{"compound": "V3SiGe5", "space_group": "C2", "method": "r2SCAN", "average DOS within approximately ±0.4 eV of the Fermi level [states/eV per atom]": 0.481, "ΔE_mix vs. P6222 VSi2 and P6222 VGe2 [meV/atom]": 16.79}
{"compound": "Sn2Cu4Sc3", "space_group": "P31m", "system": "Zn_Cu (9-fold site), 1 in 12", "method": "vdW-DF-cx", "average DOS within approximately ±0.4 eV of the Fermi level [states/eV per atom]": 0.567}
{"compound": "Ta2TiSi2", "space_group": "P4/mbm", "system": "Sb_Si, 1 in 12", "method": "PBEsol", "average DOS within approximately ±0.4 eV of the Fermi level [states/eV per atom]": 0.445}
{"compound": "FeB", "space_group": "Cmcm", "system": "Ag_Fe, 1 in 12", "method": "r2SCAN", "average DOS within approximately ±0.4 eV of the Fermi level [states/eV per atom]": 0.462, "spin polarisation near the Fermi level [%]": -45.91, "total spin moment per cell [Bohr magnetons]": 20.9, "maximum site-projected spin moment [Bohr magnetons]": 2.270}
{"compound": "ZnPd6La2", "space_group": "P-3m1", "system": "v_Pd×, 27-atom cell", "method": "HSE06", "average DOS within approximately ±0.4 eV of the Fermi level [states/eV per atom]": 0.211}
{"compound": "Mn3PtNi4", "space_group": "Cmmm", "system": "Ag substituting for Pt, 1 in 4", "method": "vdW-DF-C09", "average DOS within approximately ±0.4 eV of the Fermi level [states/eV per atom]": 0.993, "spin polarisation near the Fermi level [%]": 21.71, "total spin moment per cell [Bohr magnetons]": 51.02, "maximum site-projected spin moment [Bohr magnetons]": 3.563}
{"compound": "Ni4Ti4GeSi3", "space_group": "Pm", "system": "Sc_Ti (next to 1 Ge, 6 Ni and 4 Si), 12.5% Sc", "method": "PBEsol", "average DOS within approximately ±0.4 eV of the Fermi level [states/eV per atom]": 0.594}
{"compound": "Ca2Au3InGa4", "space_group": "P-4m2", "system": "Cd substituting for Ga (site 1 of 3), 12.5% Cd", "method": "TM", "average DOS within approximately ±0.4 eV of the Fermi level [states/eV per atom]": 0.417}
{"compound": "Al2NiPd3Zr2", "space_group": "P3m1", "method": "LDA", "average DOS within approximately ±0.4 eV of the Fermi level [states/eV per atom]": 0.600}
{"compound": "WMo7", "space_group": "R-3m", "system": "Mn substituting for Mo (site 1 of 3), 1 in 28", "method": "r2SCAN", "average DOS within approximately ±0.4 eV of the Fermi level [states/eV per atom]": 0.575, "spin polarisation near the Fermi level [%]": 6.65, "total spin moment per cell [Bohr magnetons]": 3.413, "maximum site-projected spin moment [Bohr magnetons]": 3.500}
{"compound": "cubic BaFeO3", "space_group": "Pm-3m", "system": "Cl substituting for O, 1 in 24", "method": "r²SCAN+rVV10", "average DOS within approximately ±0.4 eV of the Fermi level [states/eV per atom]": 0.110, "spin polarisation near the Fermi level [%]": 42.24, "total spin moment per cell [Bohr magnetons]": 33.01, "maximum site-projected spin moment [Bohr magnetons]": 3.540}
{"compound": "Ru2VMg", "space_group": "P4/mmm", "method": "PBEsol", "average DOS within approximately ±0.4 eV of the Fermi level [states/eV per atom]": 0.725}
{"compound": "InTi2ScC", "space_group": "P4/mmm", "method": "LDA", "average DOS within approximately ±0.4 eV of the Fermi level [states/eV per atom]": 0.700}
{"compound": "In2AgMg9", "space_group": "P4/mmm", "system": "Hg_In, 1 in 8", "method": "r2SCAN", "average DOS within approximately ±0.4 eV of the Fermi level [states/eV per atom]": 0.382}
{"compound": "Ir6NbTi5", "space_group": "Immm", "system": "N_i×, 24-atom cell", "method": "MVS", "remark": "doubtful: the average over energy may be far from the value at the Fermi level itself, and can even change the other way", "average DOS within approximately ±0.4 eV of the Fermi level [states/eV per atom]": 0.471}
{"compound": "TiTa6C7", "space_group": "R-3m", "system": "Mo_Ta (site 3 of 3), 16.7% Mo", "method": "HSE06", "average DOS within approximately ±0.4 eV of the Fermi level [states/eV per atom]": 0.277}